First-principles data

Crystal & Symmetry & Theory & Energy offset between the first and second valence bands [eV] \\
\hline
Ca3Ce2ThAs6 & #12 & r²SCAN+rVV10 & 0.00 \\